Simulation summary

1. hcp Pb, (0001) slab: DFT-PBE electron work function 3.81 eV; vs experiment: Pb (Fm-3m): work function 4.3 eV (photoelectric effect)
2. K₄AgBr₅ (R3̄m, rhombohedral): r2SCAN+rVV10 total magnetic moment per atom 0.00 μB/atom
3. Cu2WTe4 (I-42m): r2SCAN+rVV10 minimum swap energy ΔE_swap over pairs of unlike atoms 2.32 eV
4. YPt₂Sn (P6₃/mmc, hexagonal): DFT-PBEsol ρ 12.58 g cm⁻³, electronic density of states at the Fermi level N(E_F) 0.47 per eV per atom
5. Pr2MgNi2 (P4/mbm), (201) surface: PET-MAD MLIP molecular adsorption energy of N₂ (MLIP-relaxed structures) -1.30 eV
6. NaAlF₄ (C2/m, monoclinic): DFT-r2SCAN enthalpy of formation -3.58 eV per atom
7. L21 LaAu₂In: DFT-PBE enthalpy of formation -0.71 eV per atom
8. Ca2MnCoSi2 (P-4m2), no spin: DFT-r2SCAN volume 18.6 A^3/atom
9. Ca3NF3 (Pm-3m): DFT-HSE06 calculated energy gap 3.40 eV
10. HeTi₈Mo₄Al₄ (I4/mmm, tetragonal), no spin: DFT-r2SCAN enthalpy of formation -0.15 eV per atom
11. CsSrPd3Sb3 (Pmmm): r2SCAN+rVV10 ρ 6.85 g cm⁻³, E_hull (compound itself excluded from the hull) 110 meV atom⁻¹, energy of cohesion 3.69 eV per atom, electronic density of states at the Fermi level N(E_F) 0.51 per eV per atom
12. CuSb₂Se₄ (P3m1, trigonal): DFT-PBE enthalpy of formation -0.19 eV per atom